Computed values

crystal & space group & case & functional & remark & result \\
\hline
Ba2LaTaO6 & R-3 & Lu substituting for Ba, 1 in 8 & r2SCAN+rVV10+SOC & - & substitution energy 1.72 eV \\
ordered In0.5Al0.5Cl3 & C2 & 2D sheet, N = 3 layers & PBEsol+D3 & - & computed E_g (direct) 3.911 eV \\
BaAg2BiP & P4/nmm & - & r²SCAN & - & lattice parameter along the a axis 4.682 angstrom; cell parameter along the c axis 11.54 angstrom \\
NbVGe2Sb2 & P4mm & neutral Nb vacancy, 24-atom cell & HSE06 & - & DOS within ~0.4 eV of E_F 0.255 states/eV per atom \\
CaGe2O5 & P-1 & - & evGW0@r2SCAN & - & median of the energy distribution of optical transitions 12.62 eV \\
Nb5Pd4Au & P4/mmm & (110) facet, 3.9-Å-thick slab & LDA & doubtful: it includes the strain energy of another functional's geometry & surface formation energy 2.55 J/m² \\
W6Co3NiAl6 & P-6 & - & SOGGA & doubtful: it includes the strain energy of another functional's geometry & formation enthalpy 0.03 eV per atom \\
PbSnTe2 & - & (11-20) thin film, approx. thickness: 9 Å, orientation: {110} (parent cubic basis), substitution: Se for outermost Te & PBEsol & - & computed E_g (direct) 0.768 eV \\